Calculated properties

DFT-r2SCAN gives MoRuB4 in #59 an E_f of -0.36 eV atom⁻¹.

r²SCANh predicts that GaSe in #58 has an E_f of -0.63 eV atom⁻¹. As measured, GaSe (phase not stated) has a formation enthalpy of -35 kcal/mol (298 K, combustion calorimetry).

DFT-r2SCAN predicts that Sc5S4Cl2 in #166 has an E_f of -2.15 eV atom⁻¹.

DFT-r2SCAN gives GaAl2F7 in #26 an E_f of -3.46 eV atom⁻¹.

r²SCAN0 predicts that Cs4Al2O4(O2) in #12 has an E_f of -2.17 eV atom⁻¹.

DFT-r2SCAN predicts that K6(XeO6)(O2) in #2 has an E_f of -0.90 eV atom⁻¹.

DFT-r2SCAN gives La3Y9Sc7Ga9Al3SbO48 in #146 an E_f of -3.26 eV atom⁻¹.

DFT-r2SCAN predicts that MgSc2WN4 in #194 has an E_f of -1.49 eV atom⁻¹.

DFT-HSE06 predicts that LaAgTe2 in P21/c has an E_f of -1.25 eV atom⁻¹.

r²SCAN+rVV10 gives Ag3SbS4 in #62 (no spin) an E_f of -0.14 eV atom⁻¹.

DFT-r2SCAN predicts that PrY4Au5Ga30 in #83 has an E_f of -0.35 eV atom⁻¹.

DFT-r2SCAN predicts that W12Si23Bi4As in #129 has an E_f of -0.25 eV atom⁻¹.

DFT-r2SCAN gives K4PdAu5 in #12 an E_f of -0.32 eV atom⁻¹.

SCAN gives Ba6Ga2N6H3F in #2 an E_f of -1.00 eV atom⁻¹.

DFT-r2SCAN predicts that CuIn2S4 in #227 has an E_f of -0.58 eV atom⁻¹.

DFT-r2SCAN predicts that W2ReC3 in #194 has an E_f of -0.03 eV atom⁻¹.

DFT-r2SCAN predicts that ordered SnTe0.25Se1.75 in #160 has an E_f of -0.37 eV atom⁻¹.

r²SCAN+rVV10 predicts that wurtzite GaSb has an E_f of -0.20 eV atom⁻¹. Experimentally, GaSb (F-43m) has a formation enthalpy of -41.8 kJ/mol, or -0.217 eV/atom (298 K).

DFT-r2SCAN gives Zr2CO in R-3m an E_f of -1.97 eV atom⁻¹.

DFT-PBEsol predicts that ordered LiZnIn0.5Ga2.5As4 in #25 has an E_f of -0.34 eV atom⁻¹.

r²SCAN+rVV10 gives CuMg2AlTe4 in #82 an E_f of -0.69 eV atom⁻¹.

DFT-r2SCAN gives Mo2MnFeB3 in #63 an E_f of -0.40 eV atom⁻¹.

r²SCAN+U gives FeNbO4 in #60 an E_f of -2.42 eV atom⁻¹.

r²SCAN+U gives Ti6TaV3O22 in #1 an E_f of -2.93 eV atom⁻¹.